First-principles data

Q: What does rev-vdW-DF2 give for the reaction Ti(CH3CH(CH3)O)4* → Ti(CH3CH(CH3)O)3* + CH3CH(CH3)O* on Si-terminated C54-TiSi2(111) (remark: this method missed its lab check)?
A: The activation barrier relative to the adsorbed reactant is 1.31 eV and the apparent activation energy relative to the gas-phase reactant is -0.52 eV.

Q: What does CCSD(T)//ωB97X-D3(BJ) give for the polar dissociation of an isolated GaCl(OH)<sub>2</sub> molecule to Ga(OH)<sub>2</sub>⁺ and Cl⁻ by electron impact (remark: not checked against measurements)?
A: The thermochemical threshold at 0 K is 8.56 eV.

Task: estimate the HSE06 (relaxed in HSE06) result for substitutional N at the O site in amorphous InGaZnO<sub>4</sub> quenched at 270 K/ps (at an O site originally bonded to Zn at 1.89 Å, Zn at 1.95 Å, Zn at 2.10 Å, In at 2.17 Å) (remark: a learned potential made the glass; not checked against measurements, and a related check on crystals missed; the RPA puts such levels lower in energy; one site in one model).
Answer: E<sub>c</sub> − ε(+/-) 1.02 eV

Q: What does HSE06 give for substitutional N on the S site of freestanding single-layer Janus WSSe (2H phase) (remark: such sites, shapes and spins missed their lab check)?
A: The N_↑ − N_↓ (q = -1) is 0.0 Bohr magnetons, the nearest-neighbour N–W distance in charge state -1 is 2.01 Å and the N Bader charge, charge state -1 is -1.32 e.

Task: estimate the transition-state theory on ωB97M-V//r2SCAN+rVV10 result for tricarbonyl(cycloheptatriene)molybdenum adsorbed on a full inhibitor layer of acetylacetone (enol) (bound by Hacac + NH2* → C5H7O2* + NH3; 3.4 per nm²) on amorphous Si<sub>3</sub>N<sub>4</sub> with surface densities of 4.3 NH<sub>2</sub> and 4.3 NH per nm² (1.16 nm² cell) (remark: not checked against measurements; one patch of a glass that a learned potential made; the slab has a lower form; with estimated vibrations).
Answer: Arrhenius E<sub>a</sub> for molecular desorption at 250 °C 0.57 eV, log10 of the molecular desorption rate constant in s⁻¹ at 150 °C 11.2 and log10 of the molecular desorption rate constant in s⁻¹ at 250 °C 12.5

Q: What does transition-state theory on PBE0-D3(BJ) give for the gas-phase reaction P(NEtMe)3 + H2O → P(NEtMe)2(OH) + HNEtMe (remark: not checked against measurements; the barrier from the reactants' complex may be much higher)?
A: The log10 of the pseudo-first-order rate coefficient (s⁻¹) at 200 °C under 100 Pa of the co-reactant is -12.8, the log10 of the pseudo-first-order rate coefficient (s⁻¹) at 300 °C under 100 Pa of the co-reactant is -10.3 and the log10 of the pseudo-first-order rate coefficient (s⁻¹) at 400 °C under 100 Pa of the co-reactant is -8.5.

Q: What does r2SCAN+rVV10 give for an N atom (bonded to C and W, and to Al of the surface) of intact adsorbed W(NtBu)2(NMe2)2 on bare α-Al2O3(0001) (coverage 0.73 per nm²)?
A: The bond distance R(N–C) is 1.50 Å, the bond distance R(N–W) is 1.88 Å, the bond length between adsorbate N and surface Al is 1.99 Å and the height h above the top non-H atom of the adsorbate-free slab is 2.2 Å.

Task: estimate the ωB97X-D3(BJ) result for gaseous Si(allyl)Cl3 (name: (allyl)trichlorosilane).
Answer: largest Cl-Si-allyl angle 136 degrees

Task: estimate the PBEsol result for the band of the Si-H stretch of SiH3 bonded to Ge (2 modes per cell) at the reacting site after the step SiH4(g) → SiH3* + H* (at two bonded surface atoms (bare Ge and bare Ge)) on H/Si(110) (H-capped everywhere but the reacting site) (1.3 nm² cell) (remark: not checked against measurements; the product may have lower forms; rough, from few k-points).
Answer: IR intensity per cell summed over both in-plane directions 120 km/mol

Q: What does r²SCAN give for the point defect Al<sub>Ta</sub> in Ta<sub>4</sub>N<sub>3</sub> (#139) (an ordered alloy, the lowest of the inequivalent sites)?
A: The Bader charge on Al is 2.28 e, the atomic magnetic moment of aluminum is 0.0 Bohr magnetons, the trace of the relaxation volume tensor is -3.2 Å^3 and the nearest Al–N separation is 2.04 Å.

Task: estimate the scalar-relativistic r2SCAN result for a two-atom system of uncharged Co and Pb in free space (lowest electronic state found).
Answer: E<sub>HOMO</sub> at R = 0.8 Å -5.20 eV, E<sub>HOMO</sub> at R = 0.9 Å -5.48 eV, E<sub>HOMO</sub> at R = 1 Å -5.19 eV, E<sub>HOMO</sub> at R = 1.1 Å -5.55 eV, E<sub>HOMO</sub> at R = 1.2 Å -5.15 eV and E<sub>HOMO</sub> at R = 1.3 Å -4.02 eV

Q: What does optB88-vdW//rev-vdW-DF2 give for cyclo-CH<sub>2</sub>CH<sub>2</sub>CH<sub>2</sub>CHCHCH adsorbed on Ru(0001) (remark: the same calculation in rev-vdW-DF2 missed its lab check)?
A: The energy of formation from CH<sub>4</sub>(g) and H<sub>2</sub>(g) is 3.81 eV.

Task: estimate the r²SCAN result for the bcc Mo Σ11 (332)[1-10] symmetric tilt grain boundary containing Sn (substituting on the most open Mo site, one solute atom per 0.93 nm²) (remark: this method missed its lab check).
Answer: segregation energy from substitutional solution in bulk molybdenum (negative when the solute is bound) -0.74 eV

Q: What does harmonic transition-state theory on r2SCAN+rVV10//rev-vdW-DF2 give for the dissociative step NiI → Ni + I with all species adsorbed on Ni/Si-terminated NiSi(111) (remark: the same calculation in rev-vdW-DF2 missed its lab check on barriers)?
A: The log10 of the forward rate constant in s⁻¹ at 200 °C is 7.0, the log10 of the forward rate constant in s⁻¹ at 300 °C is 8.0, the log10 of the forward rate constant in s⁻¹ at 400 °C is 8.6 and the log10 of the reverse rate coefficient in s⁻¹ per surface site at 300 °C, for unit coverages of the reacting species is 9.1.

Task: estimate the r2SCAN + Landauer transport result for substitutional Mn on Al sites at the Σ3 (111)[1-10] STGB in CsCl-structured NiAl (3.52 solute atoms per nm²) (remark: this method missed its lab check on pure metals' clean boundaries; what a magnetic solute adds depends strongly on the functional; may not be converged).
Answer: solute-induced increase in specific grain boundary resistance 0.267 fΩ m², resistance-area product 0.966 fΩ m², mean electron reflectivity 51.1 % and area-normalized Landauer conductance 0.5286 ×10¹⁵ S/m²

Q: What does harmonic transition-state theory on rev-vdW-DF2 give for the reaction H2* → 2 H* on Al-terminated θ-CuAl2(001) (remark: this method missed its lab check on barriers)?
A: The log10 of the forward rate constant in s⁻¹ at 200 °C is 3.9, the log10 of the forward rate constant in s⁻¹ at 300 °C is 4.9, the log10 of the forward rate constant in s⁻¹ at 400 °C is 5.5, the log10 of the reverse rate coefficient in s⁻¹ per surface site at 300 °C, for unit coverages of the reacting species is 6.6 and the log10 of the reactive sticking coefficient at 300 °C is -6.4.

Q: What does r²SCAN give for chlorine on the aluminum sublattice at the (113)[1-10] symmetric tilt CSL boundary (Σ = 11) in the L1_2 phase of Al<sub>3</sub>Sc (one solute atom per 1.11 nm²) (remark: not checked against measurements)?
A: The Rice-Wang embrittlement energy per solute atom, signed negative for embrittlers and positive for cohesion enhancers, solute not redistributed after cleavage is -2.30 eV, the W<sub>sep</sub>(segregated) − W<sub>sep</sub>(clean), as-cleaved solute position is -0.33 J/m2 and the E<sub>seg</sub>^FS (substitutional in bulk Al<sub>3</sub>Sc → as-cleaved surface site, negative = bound) is -3.83 eV.

Q: What does HSE06 on r2SCAN+rVV10 geometries give for Hf dopant on the Al sublattice at the (21-30)-plane 180° domain wall in wurtzite AlN (an IDB* with a kink every 2½ cells, whose step moves those kinks, at -2% biaxial strain across the polar axis, charge +1, one defect per 81 Å² of wall) (remark: not checked against measurements)?
A: The domain-wall propagation barrier in the absence of the defect, at equal wall area is 1.235 eV.

Q: What does CCSD(T)//PBE0-D3(BJ) give for the gas-phase reaction GaH2(NEt2) → GaH3 + EtN=CHMe (remark: not checked against measurements)?
A: The heat of reaction at 298 K (ΔH, negative if exothermic) is 128.9 kJ/mol.

Task: estimate the DD-r2SCAN result for As on Si's site next to interstitial H in alpha-quartz SiO2 (P3221) (in its lowest form at each charge) (remark: not checked against measurements).
Answer: relaxation volume ΔV<sub>rel</sub> of the 0 charge state 26.1 Å^3, slope of the defect formation energy versus biaxial strain in the (001) plane (tensile positive) for charge state 0 -123 meV/%, strain derivative of the defect formation energy for uniaxial stress along [100] (tensile strain positive), charge state 0, minimum over defect orientations -71 meV/% and dE_f/dε for uniaxial stress ∥ [100] (ε > 0 in tension, q = 0, max. over orientations) -21 meV/%

Task: estimate the DD-PBE0 on HSE06 geometries result for a vacancy of N next to interstitial H in wurtzite AlN (P63mc) (charge -1, spin 1/2, about C1 symmetry, nucleus: H with 2 Al at 1.64 to 1.65 Å, part of the defect, 3.28 Å from the atom with the most spin).
Answer: isotropic hyperfine constant a of the ¹H nucleus -3.63 MHz, ¹H dipolar hyperfine coupling T (A∥ = a<sub>iso</sub> + 2T) -2.94 MHz and net unpaired spin inside the atomic Voronoi polyhedron 0.036 electrons

Task: estimate the rev-vdW-DF2 result for the reaction RhCp(CO)2(g) + 5/2 O3(g) → Rh(s) + 3/4 CpH(g) + CO2(g) + 9/4 CO(g) + 5/2 O2(g) + 1/4 H2O(g) (remark: this method missed its lab check, putting depositions too far uphill).
Answer: reaction energy (electronic) -6.83 eV, Δ<sub>r</sub>G at 200 °C, p<sub>i</sub> = 1 bar for every gas -9.13 eV, Δ<sub>r</sub>G at 300 °C, p<sub>i</sub> = 1 bar for every gas -9.59 eV and Δ<sub>r</sub>G at 400 °C, p<sub>i</sub> = 1 bar for every gas -10.04 eV

Task: estimate the LAK ΔSCF on r2SCAN geometries result for an In atom (with a share of the trapped electrons; neighbours O at 2.14, 2.19, 2.41 and 2.44 Å; nearest metal Ga at 2.98 Å; 1.62 Å from the defect) at an O vacancy (charge 0; the missing O was bonded to 1 In and 2 Ga; nearest metals In at 1.6 Å, Ga at 1.7 Å, Ga at 2.9 Å, In at 3.1 Å and Zn at 3.4 Å) in amorphous In-Ga-Zn oxide (In:Ga:Zn = 1:2:1) (remark: not checked against measurements; a learned potential made the glass; includes a lasting rearrangement of the glass).
Answer: In 3d BE shift vs. mean In BE of the defect-free film -0.54 eV

Q: What does G₀W₀@r2SCAN + r2SCAN relaxation energies give for the point defect Ti<sub>Cu</sub> in cuprite (Cu<sub>2</sub>O) (remark: spin-orbit coupling matters here, and is left out; less sure for a partly filled d or f shell; a doubtful quasiparticle; not converged with the cell's size; not checked against measurements)?
A: The ε(2+/+) − E<sub>v</sub> is 0.53 eV.